Q: What does r²SCAN give for MgZn2WO6 (R3)?
A: The energy of formation is -2.18 eV/atom.